DFT results

With HSE06 hybrid DFT, we obtain for Sr3VO6 (strontium vanadium oxide) (Cmc2_1) a calculated min. direct gap of 2.32 eV.
With GW (G0W0 from r2SCAN), we obtain for potassium hexachlorotechnetate(IV) (Fm-3m) a calculated min. direct gap of 3.78 eV, a calculated band gap including spin-orbit coupling of 3.52 eV, a QP weight at the VBM of 0.76 and a renormalisation factor Z at the conduction-band minimum of 0.75.